crystal; space group; functional; incompressibility [GPa]
monoclinic CaI6MgRb2; Pm, No. 6; rVV10; 16
Heusler Cu2InZr; -; PET-OMAD-S (machine-learned potential); 120
TiGaAl; P4/nmm; GGA-PBEsol; 112
Hf2SnGeO8; I-4m2; MACE-MPA-0+D3(BJ) (machine-learned potential); 200
tetragonal Ga4GeSe2Si; I-4, No. 82; HSE06; 60
monoclinic CaMg5N4; C2, No. 5; GGA-PBEsol; 106
Mg4RhNi; I422; PET-OMat-S (machine-learned potential); 61
trigonal In2MgPd3; P-3m1, No. 164; GGA-PBEsol; 131
triclinic AsIn3Te4Zn; P1, No. 1; HISS; 34
cubic Ba2HfO6Sc; Fm-3m, No. 225; LDA; 155
SrAgIrGe2; I-4m2; PET-OMat-S (machine-learned potential); 74
hexagonal BaHIO; P63mc, No. 186; SG4; 27